First-principles data

Zr₄CSb₂As (P3̄m1), (112̄0) facet, 9.0-Å-thick slab; HSE06 hybrid DFT; work function 4.06 eV
SrRhAuGa2 (P4/nmm), (110) surface, 4.4 Å film; r2SCAN+D3(BJ)-ATM; density of states within about 0.2 eV of the Fermi level 0.529 states/eV per atom
Hf₆FeGe₂ (P31m), neutral antisite iron on the germanium sublattice, 27-atom cell, μ_i = μ_i(pure element); PET-OMat-S (machine-learned potential); formation energy 1.90 eV
Sc2GaAlN4 (C2/m), (010) surface, 6.1 Å film; HISS; theoretical smallest direct gap 3.054 eV
CaNiPt₃O₈ (R3̄m); PBEsol+DMFT; largest lasting moment of a d shell in the paramagnet 1.899 μB; largest instantaneous moment of a d shell 1.927 μB
Fe₅Pt₄Pd (P2/m); PET-OMat-S (machine-learned potential); formation energy -0.20 eV/atom
Ti2FePt2CuAl2 (P-4m2), Ni substituting for Cu, 1 in 4; r2SCAN+rVV10 (remark: doubtful: it includes the strain energy of another functional's geometry); substitution energy -0.36 eV
TiNb2C (P63/mmc); SevenNet-0 (machine-learned potential); bulk modulus 175 GPa
InAl2P2Sb (I-4m2), (100) surface, 6.2 Å film; r2SCAN meta-GGA; electron affinity 4.83 eV
CaIn₆Sn (P4/mmm), neutral indium vacancy (site 2 of 2), 32-atom host supercell; DFT-LDA; density of states within about 0.4 eV of the Fermi level 0.457 states/eV per atom
TaB (Cmcm), Ti substituting for Ta, 1 in 14; r2SCAN meta-GGA; substitution energy -0.39 eV
CaPb3 (Pm-3m), neutral Ca vacancy, 32-atom cell, Ca-rich; vdW-DF2 (remark: doubtful: it includes the strain energy of another functional's geometry); formation energy 1.26 eV